Calculated properties

The etch step (*Si)SiHF2 + HF(g) → *SiH + SiHF3(g) (HF breaking the last Si-Si back bond) on H-terminated Si(111) with one H per top-layer Si atom (1.15 nm² surface cell) was studied in r2SCAN+rVV10, where its ZPE correction to the activation energy from the adsorbed state equals -0.11 eV, its ZPE(TS) − ZPE(separated reactants) equals -0.05 eV, its ΔZPE_ads (before reaction) equals 0.06 eV and its zero-point energy correction to the reaction energy, from separated reactants to separated products equals 0.02 eV. Within r2SCAN+rVV10, the reaction O-WF5* + NH3 → O-WF4(NH2)* + HF (co-reactant's ligand exchange; following O-H* + WF6 → O-WF5* + HF; the grafted W is bonded to one O of the surface) on α-cristobalite SiO₂(101) terminated by 4.9 non-geminal single silanol groups per nm² (1.63 nm² surface cell) is found to have a ZPE correction to the activation barrier, relative to the adsorbed state of -0.06 eV, a zero-point correction to ETS, with the separated reactants as the zero of energy of 0.11 eV and a zero-point vibrational energy (ZPVE) correction to the adsorption energy of the reactant before it reacts of 0.17 eV.